1. Zr-O bond breaking by OH⁻(aq) in ZrO₂ modeled as a Zr(OH)₃-OZr(OH)₃ cluster, hydrolysis reaction, 4 additional explicit waters, etchant concentration 1 mol/L: r2SCAN-D4/SMD//B3LYP-D4 (remark: this method missed its lab check; the change with temperature is unreliable; the metal has fewer neighbors than in many solids, so may react far more easily than its film; the metal may hold too few waters; ωB97M-V's barriers on metals are below measured ones; forms with a further bridge, which can be much lower, were left out) log10(k_Eyring/s⁻¹) per bond at 80 °C with 1 mol/L etchant 7.0
2. the aqueous cleavage of the Si-Si bond of Si(OH)-Si at a corner of a ten-atom cage cut from silicon and capped with H, as on a (111) face (a cluster model of silicon) by water (helped by NH3), 3 further explicit waters, etchant at 1 mol/L, direct path with no adduct: LC-ωPBE-D3(BJ)/SMD//B3LYP-D4 (remark: this method missed its lab check; the change with temperature is unreliable) log10(k_Eyring/s⁻¹) per bond at 80 °C with 1 mol/L etchant 1.1
3. oxidation of the Si-H bond of Si(OSiH₃)(SiH₃)₂-H by H₂O₂ in aqueous NH₃-containing solution, Si(OSiH₃)(SiH₃)₂-H modelling native SiOx on Si, 3 extra waters included explicitly, relative to the preassociated etchant at 1 M, multistep oxidation path: r2SCAN-D4/SMD//B3LYP-D4 (remark: this method missed its lab check; the change with temperature is unreliable) common logarithm of the transition-state theory (TST) rate per bond per second with 1 molar pre-associated etchant at 80 °C 6.5
4. reaction of H₃O⁺(aq) with the InAs model cluster In(OH)₂(H₂O)-AsH₂ that hydrolyzes the In–As bond, 1 additional explicit water molecule(s), etchant 1 mol/L, hydrolysis pathway: ωB97M-V/C-PCM//B3LYP-D4 (remark: this method missed its lab check; the change with temperature is unreliable; the metal has fewer neighbors than in many solids, so may react far more easily than its film; the metal may hold too few waters; with so few waters the barrier may be far off; ωB97M-V's barriers on metals are below measured ones) log10(k_Eyring/s⁻¹) per bond at 80 °C with 1 mol/L etchant -8.7, log10(k_Eyring/s⁻¹) per bond at 160 °C with 1 mol/L etchant -5.3
5. aqueous cleavage of the Si-H bond of Si-H at a corner of a ten-atom cage cut from silicon and capped with H, as on a (111) face (a cluster model of silicon) by HF2⁻ with NH4⁺, direct reaction with 1 M pre-associated etchant without forming an adduct, 3 extra explicit solvent waters: PBE0-D3(BJ)/SMD//B3LYP-D4 (remark: this method missed its lab check; the change with temperature is unreliable) common logarithm of the transition-state theory (TST) rate per bond per second with 1 molar pre-associated etchant at 80 °C -6.3
6. Si-H cleavage by NH₂O⁻(aq) in Si(SiH₃)(OH)₂-H (cluster model for Si), extra explicit waters: 3, etchant: 1 M, mechanism: associative: r2SCAN-D4/SMD//B3LYP-D4 (remark: this method missed its lab check; the change with temperature is unreliable; a lower path may exist) log10(k_Eyring/s⁻¹) per bond at 80 °C with 1 mol/L etchant 3.4
7. breaking of the Si-Si bond in SiH₂-SiH₂ by HF₂⁻ in water (amorphous silicon modeled as the ring SiH₂(SiH₂)₅), extra explicit waters: 3, etchant: 1 M, mechanism: associative: r2SCAN-D4/SMD//B3LYP-D4 (remark: this method missed its lab check; the change with temperature is unreliable) log10(k_Eyring/s⁻¹) per bond at 80 °C with 1 mol/L etchant -2.7
8. Si-H cleavage by OH⁻(aq) in Si(SiH₃)₃-H (cluster model for Si), extra explicit waters: 4, etchant: 1 M, mechanism: associative: DLPNO-CCSD(T)/CBS//B3LYP-D4 plus ωB97M-V/SMD solvation (remark: this method missed its lab check; the change with temperature is unreliable) log10(k_Eyring/s⁻¹) per bond at 80 °C with 1 mol/L etchant -1.8
9. Si-Si oxidation in SiH₂(OH)-SiH₃ (Si cluster model) by aqueous H₂O₂ + HF, 3 extra waters included explicitly, relative to the preassociated etchant at 1 M, multistep oxidation path: r2SCAN-D4/SMD//B3LYP-D4 (remark: this method missed its lab check; the change with temperature is unreliable) common logarithm of the transition-state theory (TST) rate per bond per second with 1 molar pre-associated etchant at 80 °C 3.5
10. aqueous oxidation of the Ge-Ge bond of Ge(OH)2-Ge on an edge of a ten-atom cage cut from germanium and capped with H, as on a (100) face (a cluster model of germanium) by peracetic acid, stepwise oxidative pathway, 1 M etchant, 3 added explicit waters: PBE0-D3(BJ)/SMD//B3LYP-D4 (remark: this method missed its lab check; the change with temperature is unreliable; B3LYP-D4 and ωB97M-V disagree, so the saddle may be misplaced; ωB97M-V's barriers for Ge and SiGe are far above those from measured etch rates) log10(k_Eyring/s⁻¹) per bond at 80 °C with 1 mol/L etchant -1.0
11. the aqueous cleavage of the Ge-Si bond of Ge(SiH3)2(OH)-SiH3 (a cluster model of SiGe) by water (helped by NH3), 3 further explicit waters, etchant at 1 mol/L, associative path: PBE0-D3(BJ)/SMD//B3LYP-D4 (remark: this method missed its lab check; the change with temperature is unreliable; ωB97M-V's barriers for Ge and SiGe are far above those from measured etch rates) log10(k_Eyring/s⁻¹) per bond at 80 °C with 1 mol/L etchant -6.1
12. Si-Si oxidation in SiH(SiH₃)F-SiH₃ (Si cluster model) by aqueous H₂O₂ + HF, 3 extra waters included explicitly, relative to the preassociated etchant at 1 M, multistep oxidation path: PBE0-D3(BJ)/SMD//B3LYP-D4 (remark: this method missed its lab check; the change with temperature is unreliable) common logarithm of the transition-state theory (TST) rate per bond per second with 1 molar pre-associated etchant at 80 °C 0.5
13. the aqueous oxidation of the Al-P bond of Al(OH)2(H2O)-PH2 (a cluster model of AlP) by Br2, 3 further explicit waters, etchant at 1 mol/L, multistep oxidation: LC-ωPBE-D3(BJ)/SMD//B3LYP-D4 (remark: this method missed its lab check; the change with temperature is unreliable; rough, as its top isn't a saddle; the metal has fewer neighbors than in many solids, so may react far more easily than its film; the metal may hold too few waters; ωB97M-V's barriers on metals are below measured ones) log10(k_Eyring/s⁻¹) per bond at 80 °C with 1 mol/L etchant 10.9
14. Si–N bond-breaking reaction of Si(NH₂)(OH)₂-N(SiH₃)₂ (a cluster representing silicon nitride) with HF and HCl in water, reactants plus 3 explicit H2O, preformed etchant complex conc. 1 M, associative mechanism: ωB97M-V/C-PCM//B3LYP-D4 (remark: this method missed its lab check; the change with temperature is unreliable; probably overstates the barrier, as another protonated group would leave first; ωB97M-V's Si-N barriers are far below those from measured etch rates) common logarithm of the transition-state theory (TST) rate per bond per second with 1 molar pre-associated etchant at 80 °C 8.7
15. aqueous HF attack breaking the Si-O bond of Si(CH₂CH₂CF₃)(OH)₂-OSiH₃ (cluster model of a low-k dielectric film or a silane monolayer), extra explicit waters: 3, etchant: 1 M, mechanism: associative: ωB97M-V/C-PCM//B3LYP-D4 (remark: this method missed its lab check; the change with temperature is unreliable) log10(k_Eyring/s⁻¹) per bond at 80 °C with 1 mol/L etchant 0.7
16. the aqueous cleavage of the Si-Si bond of SiH2F-SiH3 (a cluster model of silicon) by OH⁻, 3 further explicit waters, etchant at 1 mol/L, associative path: r2SCAN-D4/SMD//B3LYP-D4 (remark: this method missed its lab check; the change with temperature is unreliable; rough, as its top isn't a saddle) log10(k_Eyring/s⁻¹) per bond at 80 °C with 1 mol/L etchant 7.0